Simulation summary

Formula & Space group & Method & Result \\
\hline
Pb2InBr4Cl & I4/mcm & r²SCAN+rVV10 & ΔHf -1.06 eV atom⁻¹ \\
K2NaScP2 & Ibam & r²SCAN & crystal density 2.09 g/cm3; decomposition energy (negative if stable) -47 meV/atom; cohesive energy 3.16 eV atom⁻¹ \\
CaMgSn2N4 & R-3m & HSE & theoretical VBM–CBM gap 2.88 eV \\
NaCuNb2S4 & R-3m & r²SCAN & ΔHf -1.17 eV atom⁻¹ \\